C50H48N6Se2 (P-1) was studied in HSE06+D3(BJ) (remark: doubtful: it includes the strain energy of another functional's geometry), where its E<sub>f</sub> equals 0.0 eV atom⁻¹.

Within DFT (r2SCAN), tetragonal Ta<sub>8</sub>Ni<sub>3</sub>Pt (I4/m) is found to have an electronic density of states near the Fermi level (within about 0.4 eV) of 0.804 states/eV per atom and a ΔE relative to the P422 configuration of 6.821 meV per atom.

alpha-krypton(II) fluoride was studied in HSE06+BSE, where its lowest direct exciton binding energy equals 4.520 eV and its energy of the first bright exciton equals 4.309 eV.

rhombohedral BaCuZn<sub>2</sub> (R3m) was studied in hybrid DFT (HSE06) (remark: doubtful: it includes the strain energy of another functional's geometry), where its energy relative to the Cmcm phase equals 11.62 meV per atom.